Q: What does r²SCAN on r²SCAN+rVV10 geometries give for a Co atom (in C6H5CoO; bonded to 6 C, and to 3 Ti of the surface) of the adsorbed product of the step CoCp(CO)2 → Co(C5H5)(CO)* + CO* on clean Ti(0001) (coverage 0.84 per nm²) (remark: the product may have lower forms)?
A: The Bader atomic charge q(Co) in the electronic ground state is -0.18 e, the Bader charge on Co in the core-hole state, including the charge of the hole is -0.13 e and the core-hole-induced increase in the adsorbate's Bader electron count (overestimates CT) is 0.87.